DFT results

N$_2$H$_4$* → NH$_2$NH* + H* step on the (10$\bar{1}$5) facet of Ru precovered with 1.2 DMPD per nm², 1.69 nm² cell, dmpd: 2,4-dimethylpentadienyl; optB88-vdW//rev-vdW-DF2 (remark: the same calculation in rev-vdW-DF2 missed its lab check on clean surfaces' barriers; the clean surface's cell may differ in width); E$_{TS}$(covered) − E$_{TS}$(clean), both relative to the gas phase 0.18 eV
reaction MoCp2Cl2* + O* → MoCpCl2* + cyclo[CH(O)CHCHCHCH]* on Mo(110) precovered with 9.1 O per nm², surface cell area 1.75 nm²; rev-vdW-DF2 (remark: this method missed its lab check on clean surfaces' barriers; the barrier may be far too high, as the path may not begin at the reactant's lowest pose; the clean surface was searched harder than the layer; only an estimate, as no saddle converged; it binds differently on the clean surface; the clean surface's cell may differ in width; the clean surface's value is doubtful); E$_{TS}$(covered) − E$_{TS}$(clean), both relative to the gas phase 1.15 eV